First-principles data

Within rev-vdW-DF2, the H adatom on acetylacetonate-covered Ru(10$\bar{1}$5) (2.4 ligands nm⁻²) (1.69 nm² cell, acac: acetylacetonate) (remark: this method missed its lab check on clean surfaces) is found to have a ΔE$_{f}$ (vs. H$_{2}$(g)) of -0.55 eV.
missing O atom near the interface of a HfO$_{2}$ film on GaN(0001) (4.7 Å into the amorphous HfO2 from interface 2, the N face, (000-1), of GaN against HfO2, at a site bonded to 3 Hf, Fermi level at the VBM of GaN, against O2 molecules) was studied in HISS (remark: one site in one model; not converged with the cell's size; a lower structure may be missing; not checked against measurements), where its E$_{f}$ (q = +2) equals -1.03 eV.
Within HISS, interstitial fluorine near the interface between amorphous HfO$_{2}$ and the underlying amorphous InGaZn$_{4}$O$_{7}$ (1.9 Å into the amorphous HfO2 from interface 1, bonded to 3 Hf at charge +1, bonded to 4 Hf at charge -1, Fermi level at the VBM of amorphous InGaZn4O7, against F2 molecules) (remark: one site in one model; not checked against measurements) is found to have an E$_{f}$ (q = -1) of 0.02 eV.
Within r²SCAN, interstitial H near the interface of amorphous La2O3 on amorphous SiO2 (1.8 Å into the amorphous La2O3 from interface 2, bonded to 1 O at charge +1, bonded to 3 La at charge -1, Fermi level at the VBM of amorphous La2O3, against H2 molecules) (remark: one site in one model; not checked against measurements) is found to have an E$_{f}$ (q = -1) of 2.20 eV.
Within RPBE//rev-vdW-DF2, HfCpCl2 adsorbed on Si-terminated HfSi(210) (axes b < c < a) (remark: the same calculation in rev-vdW-DF2 missed its lab check) is found to have an energy of formation from Hf(s), CH$_{4}$(g), HCl(g) and H$_{2}$(g) of 1.63 eV.
adsorbed NH$_{2}$ on the mixed Ru/Si-terminated (110) surface of CsCl-type RuSi with a precoverage of 10.3 Si atoms per nm² (0.97 nm² cell) was studied in rev-vdW-DF2 (remark: this method missed its lab check on clean surfaces), where its formation energy (reference species: NH$_{3}$(g), H$_{2}$(g)) equals -0.69 eV and its ΔΔE_ads vs. clean surface (positive = weaker binding) equals -0.39 eV.
substitutional Ge on an Si site near the amorphous SiO$_{2}$/amorphous InGaZnO$_{4}$ interface (0.9 Å into the amorphous SiO2 from interface 2, at a site bonded to 4 O, Fermi level at the VBM of amorphous InGaZnO4, against Ge and Si) was studied in HISS (remark: one site in one model; not checked against measurements), where its E$_{f}$ (q = 0) equals 3.63 eV.
Within r2SCAN+rVV10//rev-vdW-DF2, the H adatom on acetylacetonate-covered Mo(321) (1.8 ligands nm⁻²) (1.67 nm² cell, acac: acetylacetonate) (remark: the same calculation in rev-vdW-DF2 missed its lab check on clean surfaces; the layer has a lower arrangement that the search missed) is found to have a ΔE$_{f}$ (vs. H$_{2}$(g)) of -1.11 eV.
interstitial Cl in amorphous In-Zn oxide (In:Zn = 1:2) (at a site where it rests at charge -1 as a chloride ion, with Cl bonded to Zn at 2.33 Å, Zn at 2.51 Å, Zn at 2.66 Å, Fermi level at the conduction band minimum, against ½Cl2) was studied in HSE06 (remark: a learned potential made the glass; not checked against measurements; one site in one model; includes a lasting rearrangement of the glass), where its E$_{f}$ (q = -1) equals -0.91 eV.
CN on the (001) face of Al/Cu-terminated η2-CuAl in the b < c < a setting was studied in optB88-vdW//rev-vdW-DF2 (remark: the same calculation in rev-vdW-DF2 missed its lab check), where its formation energy relative to CH$_{4}$(g), NH$_{3}$(g) and H$_{2}$(g) equals 1.67 eV.
Within HSE06 (relaxed in HSE06), O interstitial defect in a low-density amorphous InGaZnO$_{4}$ network (5.53 g cm⁻³) (at a site where it rests at charge 0 as a peroxide ion, with O bonded to Zn at 1.89 Å, In at 2.10 Å, and O bonded to Ga at 1.88 Å, Zn at 2.13 Å, Fermi level at the conduction band minimum, against ½O2) (remark: a learned potential made the glass; not checked against measurements, and a related check on crystals missed; one site in one model) is found to have an E$_{f}$ (q = -1) of 0.07 eV and an E$_{f}$ (q = -2) of -1.12 eV.
RuH(PF3)2 adsorbed on Al/Ru-terminated RuAl(110) was studied in r2SCAN+rVV10//rev-vdW-DF2 (remark: the same calculation in rev-vdW-DF2 missed its lab check; some starts fell apart, so it may be short-lived; the slab's lower magnetic state isn't used), where its energy of formation from Ru(s), HF(g), PH$_{3}$(g) and H$_{2}$(g) equals -5.81 eV.